DFT results

- amorphous In-Ga oxide (In:Ga = 2:1), O atom (bonded to 1 In and 2 Ga; 2.90 Å from the defect) at an O vacancy holding one H (charge -1; as H on metal; the missing O was bonded to 1 In and 2 Ga; nearest metals Ga at 1.8 Å, Ga at 2.0 Å, In at 2.4 Å, Ga at 2.8 Å and In at 3.1 Å): r2SCAN meta-GGA (remark: such values missed their lab check; a learned potential made the glass; it may ionize in a larger cell; metals trap two of the electrons, and in HSE06 such forms are almost never as stable as charge +1) quadrupole coupling C_Q of ¹⁷O 5.05 MHz, field-gradient asymmetry η 0.55
- In-Zn-O in the amorphous phase (In:Zn at. ratio 2:1), O atom (bonded to 3 In and 1 Zn at 1.98 to 2.30 Å) (the higher in coupling of 2 such), pristine, quenched model 6: HSE06 on r2SCAN geometries (remark: such values missed their lab check; a learned potential made the glass) quadrupole coupling C_Q of ¹⁷O 2.21 MHz